{"compound": "NaSbTeS", "space_group": "R3m", "method": "HSE06", "calculated least direct gap [eV]": 1.96, "calculated band gap with spin-orbit coupling [eV]": 1.36, "calculated least direct gap with spin-orbit coupling [eV]": 1.73}
{"compound": "CsPaB₂O₆", "space_group": "Pmn2₁", "method": "r²SCAN shifted to the HSE06 gap + spin-orbit coupling", "onset of direct absorption at 1 per μm [eV]": 5.27, "calculated onset above band gap [eV]": 0.39, "onset of direct absorption at 10 per μm [eV]": 6.00, "direct absorption at 589 nm [per μm]": 0.00, "efficiency of an ideal solar cell 0.5 μm thick by direct absorption [%]": 0.0}